Q: What does r2SCAN give for interstitial H in amorphous InGaZnO4 of low density (4.75 g/cm³) (mean over O sites bonded to 3 In) (remark: a learned potential made the glass; not checked against measurements)?
A: The site energy relative to the O-site mean in charge state +1 is -0.16 eV.